Calculated properties

Calculations on AgIn3Mg6 in P21/m, #11 with r2SCAN+rVV10 yield a G of 20 GPa and an elastic modulus of 52 GPa.
With r²SCAN, we obtain for AuSi in Cmcm, #63 a G of 30 GPa and an elastic modulus of 81 GPa.
Calculations on AsSc2Si in Cmcm, #63 with r²SCAN yield a G of 62 GPa and an elastic modulus of 153 GPa.
Calculations on Lu4In2O9 in P-3c1 with r2SCAN+rVV10 yield a G of 70 GPa and an elastic modulus of 184 GPa.
With r²SCAN, we obtain for rhombohedral NaNbO3 in R3c, #161 a G of 53 GPa and an elastic modulus of 138 GPa.
With r2SCAN+rVV10, we obtain for Br2S2V in P-1, #2 a G of 15 GPa and an elastic modulus of 36 GPa.
With r2SCAN+rVV10, we obtain for As4CdIn2Si in I-42m, #121 a G of 31 GPa and an elastic modulus of 80 GPa.
Calculations on As4S2Se in R-3m, #166 with r2SCAN+rVV10 yield a G of 22 GPa and an elastic modulus of 54 GPa.
With r²SCAN, we obtain for spinel CuRh2S4 a G of 37 GPa and an elastic modulus of 101 GPa.
With r²SCAN, we obtain for CdTl5Y6 in Cmmm, #65 a G of 22 GPa and an elastic modulus of 59 GPa.
With r²SCAN, we obtain for Hf7O16Ti in P1, #1 a G of 102 GPa and an elastic modulus of 252 GPa.
Calculations on Cu2GePt5 in Cmmm, #65 with r²SCAN yield a G of 64 GPa and an elastic modulus of 177 GPa.